First-principles data

With MACE-MPA-0 (machine-learned potential), we obtain for TiTaO4 (Cmmm) a cell volume per atom of 11.4 Å3/atom.
With PBE+D3(BJ), we obtain for a (0001)-oriented In2 Li1 surface (P-3m1) (21.7 Å thin film) (remark: doubtful: it includes the strain energy of another functional's geometry) an E<sub>surf</sub> of 0.82 J/m².
With r²SCAN+rVV10, we obtain for a freestanding sheet of Bi1 Sb1 Se1 Te2 (R3m) (1 ML) (remark: doubtful) a valence band maximum below the vacuum level of 5.13 eV.
With DFT-PBE, we obtain for a (010)-oriented C1 Ca4 I2 Te1 surface (C2/m) (4.2 Å thin film) a valence band maximum below the vacuum level of 3.30 eV.
Calculations on bismuth replacing selenium (Bi<sub>Se</sub>) (site 2 of 2) in Cd5 Hg1 Se2 Te4 (P3m1) (1 in every 6 substituted) with hybrid DFT (HSE06) yield a maximum spin magnetic moment on a single atom of 0.283 μ_B.
With DFT-PBE, we obtain for a sheet of PtPdS4 (P2/m) (2 layers) a CBM depth below vacuum of 5.07 eV.
Calculations on the (001) surface of BiS2 (C2/m) (13.2 Å film) with DFT-PBE yield a calculated minimum direct band gap of 1.427 eV.
Calculations on As4 Ge1 O2 Ti3 (P1) with DFT-PBE yield a cell volume per atom of 23.5 Å3/atom.